First-principles data

Boltzmann equation in r²SCAN run on SrAl2O4 in P21, temperature: 600 finished: mean phonon thermal conductivity at 600 K calculated with the r2SCAN functional = 1.86 W/m-K, minimum over directions of the lattice thermal conductivity κ_l at 600 K from r2SCAN Boltzmann transport = 1.71 W/m-K, κ_ph anisotropy ratio (max/min, 600 K, r2SCAN-BTE) = 1.14, average frequency-normalised phonon linewidth at 600 K (Boltzmann transport, r2SCAN) = 4.70 %, Wigner coherence term as a fraction of the total lattice thermal conductivity at 600 K (r2SCAN, Boltzmann transport) = 45.00 %
Boltzmann equation in r²SCAN run on BaLaAlSiO6 in F-43m, temperature: 600 finished: mean phonon thermal conductivity at 600 K calculated with the r2SCAN functional = 4.1 W/m-K, minimum over directions of the lattice thermal conductivity κ_l at 600 K from r2SCAN Boltzmann transport = 4.12 W/m-K, κ_ph anisotropy ratio (max/min, 600 K, r2SCAN-BTE) = 1.00, average frequency-normalised phonon linewidth at 600 K (Boltzmann transport, r2SCAN) = 5.84 %, Wigner coherence term as a fraction of the total lattice thermal conductivity at 600 K (r2SCAN, Boltzmann transport) = 20.76 %
Boltzmann equation in r²SCAN run on Ga2SiO5 in P-1, temperature: 600 finished: mean phonon thermal conductivity at 600 K calculated with the r2SCAN functional = 4.2 W/m-K, minimum over directions of the lattice thermal conductivity κ_l at 600 K from r2SCAN Boltzmann transport = 3.65 W/m-K, κ_ph anisotropy ratio (max/min, 600 K, r2SCAN-BTE) = 1.33, average frequency-normalised phonon linewidth at 600 K (Boltzmann transport, r2SCAN) = 3.71 %, Wigner coherence term as a fraction of the total lattice thermal conductivity at 600 K (r2SCAN, Boltzmann transport) = 22.10 %
Boltzmann equation in r²SCAN run on monoclinic LaTaO4, temperature: 600 finished: mean phonon thermal conductivity at 600 K calculated with the r2SCAN functional = 1.84 W/m-K, minimum over directions of the lattice thermal conductivity κ_l at 600 K from r2SCAN Boltzmann transport = 1.30 W/m-K, κ_ph anisotropy ratio (max/min, 600 K, r2SCAN-BTE) = 1.94, average frequency-normalised phonon linewidth at 600 K (Boltzmann transport, r2SCAN) = 6.30 %, Wigner coherence term as a fraction of the total lattice thermal conductivity at 600 K (r2SCAN, Boltzmann transport) = 43.00 %